DFT results

Formula & Space group & Method & Result \\
\hline
strontium calcium bismuth oxide (Sr2Ca2Bi2O) & I4/mmm & r2SCAN+rVV10 & conduction-band effective mass parallel to the ab plane 0.16 m_e; m_e* along c 1.0 m_e \\
C14H9NOS & P21 & r2SCAN+rVV10 & effective mass of electrons along the crystallographic a axis 7.5 m_e; effective electron mass in the b direction 9.8 m_e \\
C11H11ClN2O3 & P-1 & r2SCAN+rVV10 & effective electron mass at 3° to the a direction 3.0 m_e; electron effective mass at 14° from [01−1] 5.9 m_e; electron effective mass at 25° from [1−1−1] 32 m_e \\
yttrium copper oxide (YCu2O4) & C2/c & r²SCAN & electron effective mass at 17° from the c axis 0.70 m_e; effective electron mass in the b direction 0.93 m_e; effective electron mass at 17° to the a* axis 7.8 m_e \\
cesium titanium bromide (CsTi2Br7) & P21/m & r2SCAN+U+rVV10 & m_e* along c 5.8 m_e \\
monoclinic LiV2(PO4)3 & - & r2SCAN+U & effective electron mass at 27° to the a* axis 8.1 m_e; effective electron mass in the b direction 20 m_e; electron effective mass at 7° from [10−1] 20 m_e \\
aluminum chromium oxide (Al3CrO6) & R3 & r2SCAN+U & conduction-band effective mass parallel to the ab plane 30 m_e; m_e* along c 20 m_e \\
CuNiSbS3 & P212121 & r²SCAN & m_e* along c 0.71 m_e; effective mass of electrons along the crystallographic a axis 0.82 m_e; effective electron mass in the b direction 1.0 m_e \\
strontianite (SrCO3) & Pnma & r²SCAN & effective mass of electrons along the crystallographic a axis 1.0 m_e; m_e* along c 1.0 m_e; effective electron mass in the b direction 1.1 m_e \\
rubidium cobalt manganese chloride (Rb2CoMnCl6) & R-3m & r2SCAN+U & conduction-band effective mass parallel to the ab plane 19 m_e \\
AgGaP2Se6 & Pbca & r2SCAN+rVV10 & effective electron mass in the b direction 0.90 m_e; m_e* along c 1.6 m_e; effective mass of electrons along the crystallographic a axis 2.3 m_e \\
Ba4SrCl10 & I4/m & r2SCAN+rVV10 & conduction-band effective mass parallel to the ab plane 1.4 m_e; m_e* along c 0.91 m_e \\
Cu10ZnFe4Sn5S20 & I-42m & r²SCAN & conduction-band effective mass parallel to the ab plane 0.41 m_e \\
Cs3CaGe2Cl9 & P-3m1 & r2SCAN+rVV10 & conduction-band effective mass parallel to the ab plane 0.59 m_e; m_e* along c 1.1 m_e \\
Mg2Se3O8 & C2/c & r²SCAN & electron effective mass at 2° from [10−1] 0.56 m_e; effective electron mass in the b direction 3.4 m_e; electron effective mass at 3° from [101] 15 m_e \\
CsZnPO4 & Pnma & r²SCAN & m_e* along c 0.44 m_e; effective electron mass in the b direction 0.44 m_e; effective mass of electrons along the crystallographic a axis 0.46 m_e \\